Simulation summary

- Pt1 Ta2 W1 (space group Ama2): TPSS (remark: doubtful: it includes the strain energy of another functional's geometry) energy of mixing from W3Pt and Ta3Pt in the Pm-3n structure -5.691 meV/atom